DFT results

[HSE06] O interstitial close to the Si(001)/Si₂N₂O interface, 1.8 Å into the Si from interface 2, bonded to 2 Si at charge 0, bonded to 2 Si at charge -2 (remark: one site in one model; one charge is only metastable; this method missed its lab check): (0/-2) charge transition level above the VBM of amorphous Si₂N₂O = 3.97 eV, energy from the 0/-2 transition level up to the amorphous Si₂N₂O CBM = 1.04 eV